According to LAK, the Pd$_{Sn}$ defect in kesterite-type SnZnCu$_{2}$Se$_{4}$ (on 1 of 4 sublattice sites) (remark: doubtful: it includes the strain energy of another functional's geometry) has a substitution energy of 1.3 eV. According to r2SCAN+rVV10+SOC, the Sn$_{Al}$ defect (site 3 of 5) in Al$_{7}$Ba$_{2}$Ge (space group P$\bar{4}$m2, no. 115) (on 1 of 28 sublattice sites) has a substitution energy of -0.2 eV. At the r2SCAN+D3(BJ) level, Ru substituting for Fe (10-fold site) in Fe2Te (space group P-3m1) (1 in 16) shows a substitution energy of 0.4 eV. According to hybrid DFT (HSE06), Cl substituting for Br in EuBrI (space group Pnma) (1 in 8) (remark: doubtful: it includes the strain energy of another functional's geometry) has a substitution energy of -0.4 eV. According to DFT (r2SCAN), Cu substituting for Ge in MgGeAs2 (space group I-42d) (1 in 10) has a substitution energy of 2.2 eV. At the r2SCAN+D3(BJ) level, the Ra$_{La}$ defect (6-fold site) in AgLa$_{3}$O$_{6}$ (space group P2/m, no. 10) (on 1 of 12 sublattice sites) shows a substitution energy of 5.3 eV. According to r2SCAN+D4, the Bi$_{Sb}$ defect (site 2 of 3) in SbS (space group P$\bar{3}$m1, no. 164) (on 1 of 18 sublattice sites) (remark: doubtful: the cells may differ in a second way, such as a distortion that only some of them made, so their differences needn't come from the stated change) has a substitution energy of -0.6 eV. According to MACE-MPA-0 (machine-learned potential), Li substituting for Ti in L12 TiPd3 (space group Pm-3m) (1 in 8) has a substitution energy of 0.7 eV. According to hybrid DFT (HSE06), the Pb$_{Fe}$ defect (site 1 of 2) in orthorhombic FeSi$_{2}$ (on 1 of 8 sublattice sites) (remark: doubtful: it includes the strain energy of another functional's geometry) has a substitution energy of 6.9 eV. According to DFT (PBEsol), the Al$_{Ge}$ defect in hexagonal CoMnGe (on 1 of 12 sublattice sites) has a substitution energy of -0.1 eV. At the DFT (r2SCAN) level, Se substituting for P (site 3 of 10) in BaSi7P10 (space group P1) (1 in 20) (remark: doubtful) shows a substitution energy of 0.7 eV. At the hybrid DFT (HSE06) level, the Li$_{Ta}$ defect in GaTa$_{2}$C MAX phase (space group P6$_{3}$/mmc, no. 194) (on 1 of 16 sublattice sites) shows a substitution energy of 1.3 eV.